First-principles data

YSc2Pd3(110) slab (space group P4/mmm), thickness t = 7.1 Å by PET-OMAD-S (machine-learned potential) → surface formation energy 1.1 J m-2
Ti6AuAs2(10-10) slab (space group P-62m), thickness t = 6.1 Å by PET-MAD-S 1.6 (machine-learned potential) → surface formation energy 1.9 J m-2
alpha-YSF (space group P4/nmm), (100) surface, 9.3 Å film by r²SCAN+D3(BJ)+SOC (remark: doubtful: it includes the strain energy of another functional's geometry) → surface formation energy 1.1 J m-2
MgCdO2 (space group Pmmn), (010) surface, 9.0 Å film by HSE → surface formation energy 0.7 J m-2
NiAgCu2In2(11-20) slab (space group P3m1), thickness t = 8.8 Å by HISS (remark: doubtful: it includes the strain energy of another functional's geometry) → surface formation energy 1.1 J m-2
HgZnS2(010) slab (space group Cm), thickness t = 5.9 Å by r²SCAN+SOC (remark: doubtful: it includes the strain energy of another functional's geometry) → surface formation energy 0.4 J m-2
Rh6CoPt2(100) slab (space group C2/m), thickness t = 21.6 Å by r²SCAN+rVV10 (remark: doubtful: it includes the strain energy of another functional's geometry) → surface formation energy 3.0 J m-2
Y2Se3(010) slab (space group C2/c), thickness t = 6.0 Å by r²SCAN → surface formation energy 0.5 J m-2
LaInO3 (space group P63/mmc), (11-20) surface, 7.6 Å film by r²SCAN → surface formation energy 1.0 J m-2
Mg6PtAg2(10-11) slab (space group P-3m1), thickness t = 14.7 Å by HSE (remark: doubtful: it includes the strain energy of another functional's geometry) → surface formation energy 0.8 J m-2
Sr2Ca2Bi2S(100) slab (space group I4/mmm), thickness t = 12.9 Å by PET-MAD-S 1.6 (machine-learned potential) → surface formation energy 0.7 J m-2
Ti3Fe2Pd(110) slab (space group P4/mmm), thickness t = 6.1 Å by HSE (remark: doubtful: it includes the strain energy of another functional's geometry) → surface formation energy 2.5 J m-2